Q: What does rev-vdW-DF2 give for Pt(CH3)(cod) adsorbed on Si-terminated PtSi(011) (axes b < a < c) (cod: 1,5-cyclooctadiene) (remark: this method missed its lab check)?
A: The reaction energy of formation from solid platinum, gaseous CH₄ and gaseous H₂ is 7.03 eV.

Q: What does transition-state theory on r²SCAN+rVV10 give for the reaction C2H2(g) → C2H2* (addition to dangling bonds; one C atom bonds to each site) at two neighbouring top atoms (bare C and bare C) on otherwise H-covered 4H-SiC(000-1) (0.98 nm² cell) (remark: this method missed its lab check on barriers; a spin crossing wasn't calculated; its electronic state is in doubt)?
A: The log10 of the gas-surface reaction rate in s⁻¹ per free site at a reactant gas pressure of 1 Torr and 1100 °C is 3.9, the log10 of the gas-surface reaction rate in s⁻¹ per free site at a reactant gas pressure of 1 Torr and 1350 °C is 3.9 and the log10 of the gas-surface reaction rate in s⁻¹ per free site at a reactant gas pressure of 1 Torr and 1600 °C is 4.0.

Task: estimate the rev-vdW-DF2 result for the reaction CH3OH* → CH2OH* + H* on Al/Co-terminated CoAl(110) (remark: not checked against measurements).
Answer: reaction energy with each species adsorbed separately -0.47 eV

Q: What does rev-vdW-DF2 give for the SiH₃SiH₂ adsorbate on the Ni/Si-terminated NiSi(111) facet?
A: The q_Bader(ads) is 0.05 e, the ΔΦ upon adsorption (1 adsorbate per 1.16 nm²) is -0.09 eV and the highest adsorbate normal-mode frequency (harmonic approximation) is 2150 1/cm.

Q: What does r²SCAN+rVV10 give for wurtzite GaN containing 16.7 at.% gadolinium relative to total cations (stress-free, single Ga₄₀Gd₈N₄₈ special quasirandom structure, lowest-barrier path found without constraints for polarization reversal in 48 formula units) (remark: not checked against measurements)?
A: The polarization switching barrier is 90.2 meV per formula unit.

Task: estimate the r²SCAN ΔSCF on r²SCAN+rVV10 geometries result for a C atom (bonded to 3 H and O) of intact adsorbed MeOH on fluorine-terminated m-HfO₂(001) with a bridging F density of 7.6 nm⁻² (surface coverage 0.95 nm⁻²) (remark: not checked against measurements; one of several forms of this termination; the surface is metastable, as it has a lower form).
Answer: C 1s BE shift referenced to C with 3 H and one O as bonded neighbours in methanol vapour -0.02 eV, initial-state part of the C 1s shift (relative to C bonded to 3 H and O in gaseous MeOH) 1.29 eV and final-state (screening) part of the C 1s shift (relative to C bonded to 3 H and O in gaseous MeOH) -1.31 eV

Q: What does ωB97M-V//ωB97X-D3(BJ) give for the gas-phase dissociation AlBr3(thf)⁺ → AlBr2(thf)⁺ + Br (thf: tetrahydrofuran) (remark: not checked against measurements)?
A: The D(0 K) is 0.94 eV.

Q: What does DLPNO-CCSD(T)/CBS//B3LYP-D4 plus ωB97M-V/SMD solvation give for the formation of Si(OOH)(OSiH₃)₃ and H₂ from H₂O₂ and SiH(OSiH₃)₃ in aqueous solution (1 M in pure H2O, no dissociation, no explicit solvent waters) (remark: checked against only a few measurements)?
A: The Gibbs free energy of reaction at 25 °C is -61.0 kJ/mol.

Q: What does harmonic transition-state theory on r²SCAN+rVV10//rev-vdW-DF2 give for the elementary step BC* → C* + B* over Ru(0001) (remark: the same calculation in rev-vdW-DF2 missed its lab check on barriers)?
A: The base-10 logarithm of the forward reaction rate constant in s⁻¹ at 200 °C is 3.5, the base-10 logarithm of the forward reaction rate constant in s⁻¹ at 300 °C is 5.1, the base-10 logarithm of the forward reaction rate constant in s⁻¹ at 400 °C is 6.3 and the log10(k_rev/s⁻¹) at 300 °C, per site at unit coverages is 2.9.

Q: What does DD-r²SCAN give for a vacancy of O next to a vacancy of O in InGaZnO4 [P2/m] (with its cations ordered, on the O site with 1 Ga + 3 In neighbours at a mean 2.15 Å and the O site with 1 Ga + 3 In neighbours at a mean 2.15 Å, net spin 1 μB at charge +3 and 0 μB at charge +2) (remark: one charge is never the lowest (negative U); such barriers missed their lab check, and real ones can be far lower)?
A: The Marcus-theory energy barrier to electron capture, initial charge +3 is 0.23 eV, the classical h⁺ capture barrier (CCD curve crossing, q_initial = +2) is 0.23 eV and the Marcus barrier for hole capture in charge state +2 is 0.24 eV.

Q: What does ωB97M-V//ωB97X-D3(BJ) give for the gas-phase dissociation GeH2(NMe3)⁻ (in loosely held pieces) → GeH(NMe3)⁻ (as loosely held pieces) + H (remark: not checked against measurements)?
A: The D(0 K) is 2.88 eV.

Q: What does hybrid DFT (HSE06) give for BaRhIn₂ [Cmcm] (DFT-r2SCAN optimised structure, a_0 < c_0 < b_0)?
A: The areal ballistic conductance for transport normal to the (001) plane is 0.381 ×10¹⁵ S/m², the areal ballistic conductance for transport normal to the (100) plane is 0.445 ×10¹⁵ S/m², the areal ballistic conductance for transport normal to the (010) plane is 0.254 ×10¹⁵ S/m², the areal ballistic conductance for transport normal to the (110) plane is 0.429 ×10¹⁵ S/m², the areal ballistic conductance for transport normal to the (101) plane is 0.422 ×10¹⁵ S/m² and the areal ballistic conductance for transport normal to the (011) plane is 0.363 ×10¹⁵ S/m².

Q: What does HSE06 on r²SCAN geometries give for a PKA on the Ge sublattice of SiGe [F4̄3m] (PKA coordinated by 4 Si, 144-atom supercell, 0 K, recoil direction [1 0.08 0.09], 55° from the direction to a bonded neighbor, impact parameter 1.4 Å with the Si atom 4.4 Å ahead, single trajectory, PKA energy 20.6 eV) (remark: not checked against measurements)?
A: The trajectory's peak potential energy above that of the defect-free crystal is 17.43 eV.

Task: estimate the hybrid DFT (HSE06) result for the (-201) twin boundary in β-Ga2O3 (remark: from thin grains and few k-points, so it can be tenths of an eV off).
Answer: calculated band gap E_g 4.06 eV, highest occupied state energy referenced to the bulk valence-band maximum 0.10 eV and lowest unoccupied level relative to the bulk conduction band minimum -0.02 eV

Q: What does RPBE//rev-vdW-DF2 give for the reaction Mo(PhEt)2* + O* → Mo(cyclo[C(CHCH3)CHCHCHCHCH])(PhEt)* + OH* on Mo(321) (PhEt: ethylbenzene) (remark: the barrier may be too low, as DFT didn't follow the whole path)?
A: The transition-state energy relative to the separately adsorbed reactants is 1.76 eV.

Q: What does harmonic transition-state theory on r²SCAN+rVV10//rev-vdW-DF2 give for the reaction Mo(NH2)F2* → Mo(NH)F2* + H* on Mo/N-terminated β-Mo2N(001) (remark: the same calculation in rev-vdW-DF2 missed its lab check on barriers)?
A: The base-10 logarithm of the forward reaction rate constant in s⁻¹ at 200 °C is 1.8, the base-10 logarithm of the forward reaction rate constant in s⁻¹ at 300 °C is 3.8, the base-10 logarithm of the forward reaction rate constant in s⁻¹ at 400 °C is 5.2 and the log10(k_rev/s⁻¹) at 300 °C, per site at unit coverages is 1.6.

Task: estimate the DFT (r2SCAN) result for an In atom (bonded to 6 O; 3.73 Å from the defect) at interstitial H (charge -1; as H on metal; nearest metals In at 1.8 Å, In at 2.0 Å, In at 2.5 Å, In at 3.3 Å and In at 3.7 Å) in amorphous In2O3 (remark: not checked against measurements; a learned potential made the glass; usually not the lowest form at this charge; without the cell's charged background, about 0.2 eV higher per unit of positive charge; with the core hole its sign may differ).
Answer: initial-state contribution to the In 1s binding energy shift from the average over In atoms in the defect-free film -0.51 eV and defect-induced initial-state shift in the In 1s binding energy of the same atom -0.17 eV

Task: estimate the PBEsol + Boltzmann transport with a constant mean free path result for Ba₃Ge₅ [Cmcm] (crystal structure from r2SCAN, cell edges b, a, c in order of increasing length) (remark: not checked against measurements).
Answer: three-axis average of the transverse orbital MR at a field-mean free path product of 100 T nm 2.4 %, three-axis average of the transverse orbital MR at a field-mean free path product of 1000 T nm 58 %, longitudinal orbital magnetoresistance Δρ/ρ at Bℓ = 100 T nm, averaged over three axes 1.2 % and longitudinal orbital magnetoresistance Δρ/ρ at Bℓ = 1000 T nm, averaged over three axes 19 %

Task: estimate the RPBE//rev-vdW-DF2 result for AlHBr₂ adsorbate on Al-terminated γ-TiAl (110) (remark: the same calculation in rev-vdW-DF2 missed its lab check).
Answer: adsorption energy, with more negative values meaning stronger binding -1.44 eV and reaction energy of formation from solid aluminum, gaseous HBr and gaseous H₂ -3.07 eV

Task: estimate the HSE06//r²SCAN+rVV10 result for AlN(10-10), with one F on each top Al and one H on each top N, after replacing 3.2 N per nm² by 3 F each (0.93 nm² cell) (remark: a rebuilt layer, which a real surface needn't reach).
Answer: E_vac(modified) − E_vac(unmodified), each relative to the potential deep in the slab 1.12 eV

Task: estimate the optB88-vdW//rev-vdW-DF2 result for IrF₂ on the Si-terminated IrSi(011) surface (axes b < a < c) (remark: the same calculation in rev-vdW-DF2 missed its lab check; some starts fell apart, so it may be short-lived).
Answer: reaction energy of formation from solid iridium, gaseous HF and gaseous H₂ 0.92 eV

Task: estimate the DD-PBE0 on HSE06 geometries result for V_O in rutile tin dioxide [P4₂/mnm] (charge +1, spin 1/2, about C2v symmetry, nucleus: Sn with 5 O at 1.98 to 2.04 Å, 3.98 Å from the atom with the most spin) (remark: the isotropic part lacks core polarization).
Answer: isotropic ¹¹⁹Sn hyperfine coupling constant A_iso -997 MHz and axial hyperfine parameter b(¹¹⁹Sn) in A∥ = a + 2b -31.0 MHz

Q: What does DFT (r2SCAN) give for an O atom (neighbours Ga at 1.89 Å (which has 5 O), Zn at 2.01 Å (5 O), In at 2.07 Å (6 O), In at 2.15 Å (6 O)) in amorphous indium gallium zinc oxide with an atomic ratio of In:Ga:Zn = 2:2:1 (defect-free, melt-quenched sample 5) (remark: not checked against measurements; a learned potential made the glass)?
A: The initial-state contribution to the O 1s binding energy shift from the average over O atoms in the defect-free film is 0.29 eV.

Q: What does DFT (PBEsol) give for perovskite BaZrO3 ((001) film at +1% biaxial strain, space group Fmmm, pseudocubic axes a ≤ b, single domain at 0 K and fixed strain) (remark: not checked against measurements; its symmetry isn't settled)?
A: The secant permittivity along the film normal between ±1 MV/cm is 49.9, the induced out-of-plane polarisation at a field of 1 MV/cm is 4.33 μC/cm² and the energy stored per unit volume at a through-thickness field of 1 MV/cm is 2.16 J/cm³.